First-principles data

Sr₁.₁Ba₁.₉V₂O₈ (R-3m, #166), random substitutional alloy
functional: HSE06
calculated band-gap energy: 5.34 eV